Computed values

Task: estimate the hybrid DFT (HSE06) result for Na₂SrSnBr₆ (sodium strontium tin bromide) (R3, No. 146).
Answer: formation enthalpy -1.66 eV atom⁻¹

Q: What does DD-RSH-CAM give for CsNO₂ (cesium nitrite) (Cm, No. 8)?
A: The calculated electronic band gap is 8.18 eV.

Task: estimate the DFT-PBEsol result for BaCu₂S₃SeTi (P1, No. 1) (remark: doubtful).
Answer: average electron effective mass 1.14 m_0

Q: What does hybrid DFT (HSE06) give for NbIrGa (P-62m)?
A: The D(E) averaged from about 0.2 eV below to about 0.2 eV above EF is 0.297 states/eV per atom.